* Sr7CaAs4 [R3m], at the lattice parameters of Sr7CaP4: DFT-PBEsol calculated electronic band gap 0.00 eV
* Al4SbAs3 [P2_1]: DFT (r2SCAN) softest optical mode frequency at q = 0 (negative if unstable) 81.67 cm^-1
* NiRe2O8 [P-3m1], +1% (0001) biaxial strain: r2SCAN+rVV10 (remark: without LO-TO splitting) highest Γ-point phonon frequency 1037 cm^-1
* Al3B4N7 [R3m]: sX-LDA calculated electronic band gap 4.07 eV
* Tl2FBr [R-3m], on the lattice of Cs2FBr: hybrid DFT (HSE06) calculated electronic band gap 3.37 eV
* Hg2Cd3S3Te2 [R3m]: DFT (r2SCAN) softest optical mode frequency at q = 0 (negative if unstable) 15.89 cm^-1
* ScIn3S6 [R3]: DFT (r2SCAN) directionally averaged hole effective mass (harmonic mean) 0.950 m_e
* Ti3Fe3Ir3In2Ga [Imm2]: DFT (r2SCAN) average nearest-neighbor distance around In (CN = 8) 2.675 Å
* Pb2TiNbO6 [P4/mmm], -1% biaxial strain in the (001) plane: DFT-PBEsol mean density of states in a window of roughly ±0.2 eV centred on EF 0.236 states/eV per atom, strain-induced change in total energy 3.033 meV per atom, average of the two in-plane principal stresses (tension taken as positive) -3.951 GPa
* BaAu2SiS3Se [P1]: PBEsol+D3 (remark: doubtful: it includes the strain energy of another functional's geometry) enthalpy of formation -0.85 eV/atom
* CsKAuSb [P2_1/m]: DFT-PBEsol enthalpy of formation -0.48 eV/atom
* MgHgSe2 [P-4m2], +2.4% (001) biaxial strain: DFT (r2SCAN) softest optical mode frequency at q = 0 (negative if unstable) 41.50 cm^-1, mean phonon thermal conductivity κph at a temperature of 300 K 1.925 W/mK, lattice thermal conductivity perpendicular to the c axis at 300 K 2.181 W/mK, κL along the c axis at 300 K 1.414 W/mK, κl,avg (300 K, no isotope scattering) 1.945 W/mK